Within optB88-vdW//rev-vdW-DF2, the reaction H2O* → OH* + H* on Al/Ru-terminated RuAl(110) (remark: the same calculation in rev-vdW-DF2 missed its lab check) is found to have an activation barrier from the adsorbed reactant of 0.55 eV and an energy of the transition state relative to the gas-phase reactant of 0.02 eV.
the reaction Ta(CH3O)2(NH2)* → Ta(CH3O)(NH2)* + CH3O* on N-terminated ε-TaN(10-11) was studied in RPBE//rev-vdW-DF2, where its activation barrier from the adsorbed reactant equals 0.38 eV.
the reaction Al(CH3)2Cl* → Al(CH3)Cl* + CH3* on the Al/Ni termination of NiAl(110) precovered by Cp at 3.7 per nm² (slab area 1.64 × 10⁻¹⁴ cm² per cell) was studied in optB88-vdW//rev-vdW-DF2 (remark: the same calculation in rev-vdW-DF2 missed its lab check on clean surfaces' barriers), where its activation barrier from the adsorbed reactant equals 0.94 eV and its energy of the transition state relative to the gas-phase reactant equals 0.08 eV.
the reaction C2H4* → 2 CH2* on Al/Cu-terminated θ-CuAl2(101) was studied in rev-vdW-DF2 (remark: this method missed its lab check; the saddle has no imaginary mode on a rigid slab), where its activation barrier from the adsorbed reactant equals 0.86 eV and its energy of the transition state relative to the gas-phase reactant equals 0.35 eV.
SiIOH* → SiOH* + I* on the Si-terminated Mo5Si3(110) surface was studied in optB88-vdW//rev-vdW-DF2 (remark: the same calculation in rev-vdW-DF2 missed its lab check), where its activation barrier from the adsorbed reactant equals 0.32 eV.
the reaction NiCp(NO)* → Ni(cyclo[CCHCHCHCH])(NO)* + H* on Ni/Si-terminated NiSi(111) precovered with 1.9 (Cp) per nm² (slab area 1.54 × 10⁻¹⁴ cm² per cell) was studied in rev-vdW-DF2 (remark: this method missed its lab check on clean surfaces' barriers), where its activation barrier from the adsorbed reactant equals 1.42 eV and its energy of the transition state relative to the gas-phase reactant equals -1.20 eV.
Within rev-vdW-DF2, the elementary step HCOOH* → HCOO* + H* on Cl-covered Mo(321) with 7.2 preadsorbed Cl atoms per nm² (slab area 1.11 × 10⁻¹⁴ cm² per cell) (remark: this method missed its lab check on clean surfaces' barriers; the layer rearranges into a higher form than its reference, and a lower one may exist) is found to have an activation barrier from the adsorbed reactant of 0.35 eV.
the reaction WBr5* → WBr4* + Br* on Si-terminated tetragonal WSi2(112) precovered with 4.8 CH3 per nm² (1.24 nm² cell) was studied in RPBE//rev-vdW-DF2 (remark: the surface itself rearranges; the layer rearranges into a higher form than its reference, and a lower one may exist; the reactant is unbound in this method, so this means little), where its activation barrier from the adsorbed reactant equals 0.29 eV.
the reaction Ru(EtCp)(dmpd)* → Ru(cyclo[C(CHCH3)CHCHCHCH])(dmpd)* + H* on Ru(0001) precovered with 7.5 CO per nm² (1.59 nm² cell, dmpd: 2,4-dimethylpentadienyl) was studied in optB88-vdW//rev-vdW-DF2 (remark: the same calculation in rev-vdW-DF2 missed its lab check on clean surfaces' barriers), where its activation barrier from the adsorbed reactant equals 0.46 eV and its energy of the transition state less that on the clean surface, both relative to the gas equals -0.21 eV.
Within rev-vdW-DF2, bond cleavage in adsorbed SiBrI2 yielding SiBrI* + I* on the Mo/Si termination of tetragonal MoSi2(110) (remark: this method missed its lab check; further bonds break past the saddle) is found to have an activation barrier from the adsorbed reactant of 0.11 eV.
the step HCOOH* → HCO* + OH* on the (111) surface of iridium precovered with 1.9 (EtCp) per nm² (slab area 1.61 × 10⁻¹⁴ cm² per cell) was studied in RPBE//rev-vdW-DF2, where its activation barrier from the adsorbed reactant equals 0.89 eV and its reverse activation barrier from the separately adsorbed products equals 0.21 eV.
the reaction Al(EtCp)(CH3)* → Al(EtCp)* + CH3* on Al-terminated Ni2Al3(10-11) was studied in RPBE//rev-vdW-DF2 (remark: an adsorbate's ring lies on the surface, and has nearly left its metal; the barrier may be too low, as DFT didn't follow the whole path), where its activation barrier from the adsorbed reactant equals 0.12 eV.
the decomposition of surface-bound CH3CH2CH3 to surface-bound CH3CHCH3 and hydrogen adatom on W(110) was studied in optB88-vdW//rev-vdW-DF2 (remark: the same calculation in rev-vdW-DF2 missed its lab check), where its activation barrier from the adsorbed reactant equals 0.70 eV and its energy of the transition state relative to the gas-phase reactant equals 0.26 eV.
the reaction H2* → 2 H* on Si-terminated PtSi(011) (axes b < a < c) precovered with 5.1 H per nm² (slab area 1.58 × 10⁻¹⁴ cm² per cell) was studied in optB88-vdW//rev-vdW-DF2 (remark: the same calculation in rev-vdW-DF2 missed its lab check on clean surfaces' barriers), where its activation barrier from the adsorbed reactant equals 0.84 eV, its reverse activation barrier from the separately adsorbed products equals 0.58 eV, its energy of the transition state relative to the gas-phase reactant equals 0.77 eV and its energy of the transition state less that on the clean surface, both relative to the gas equals 0.34 eV.
Within r²SCAN+rVV10//rev-vdW-DF2, adsorbed CH2CHCHC → adsorbed CHCHCHC + adsorbed H on η2-CuAl(001) with Al/Cu termination, lattice axes labelled so that b < c < a (remark: the same calculation in rev-vdW-DF2 missed its lab check) is found to have an activation barrier from the adsorbed reactant of 1.05 eV.
the reaction SiHBr* → SiBr* + H* on Si-terminated HfSi(210) (axes b < c < a) was studied in rev-vdW-DF2 (remark: this method missed its lab check), where its activation barrier from the adsorbed reactant equals 0.46 eV.